Calculated properties

* clean TiN(100) surface, reaction BuNH2 → C4H10N* + H* (by C-H scission, with the H going to the surface's N; BuNH2 = butylamine), 1.16 nm² cell: r2SCAN+rVV10 atoms-in-molecules (AIM) charge of the reacting Ti atom at the transition state 1.86 e, atoms-in-molecules (AIM) charge of the reacting N atom at the transition state -1.72 e, atoms-in-molecules (AIM) charge of the reacting C atom at the transition state -0.31 e, atoms-in-molecules (AIM) charge of the reacting H atom at the transition state 0.34 e